Calculated properties

* CoCuMoRh (F-43m): DFT-LDA (remark: not the ground state) magnetic moment 0.00 μB/atom
* CoS6Ti3 (R3), R3 ordered phase, 55% dissimilar pairs: r2SCAN meta-GGA magnetic moment 0.21 μB/atom [experimental value: CoS6Ti3 (phase not stated): saturation moment per atom 0.05 μB (saturation moment, per intercalated metal atom)]
* Ni5Pt7 (Pmm2), +2% biaxial strain parallel to (010), zero out-of-plane strain: HSE12 magnetic moment 0.64 μB/atom
* Re2S3Te5Ti2 (P3m1): r2SCAN+rVV10 (remark: doubtful) magnetic moment 0.07 μB/atom
* CrMg5Ni2O8 (P4/mmm): DFT (PBEsol) magnetic moment 0.41 μB/atom
* C2MnY (Cmcm), parallel spin configuration: HSE06 hybrid DFT magnetic moment 0.48 μB/atom
* MnZn6 (Cmmm): mBEEF magnetic moment 0.45 μB/atom
* Ba2FNiO3 (P4/nmm): DFT-LDA magnetic moment 0.11 μB/atom
* AlCo7FeTa3 (P3m1): HSE06 hybrid DFT magnetic moment 1.35 μB/atom
* C2FeY (P4/nmm), cell parameters taken from LuFeC2: rVV10 magnetic moment 0.22 μB/atom
* HoSe (I4/mmm): PBEsol+SOC magnetic moment 0.00 μB/atom
* Co4Hf5Mo (P4/mmm), [100]–[001] shear strain: +3%: v2-sregTM magnetic moment 0.33 μB/atom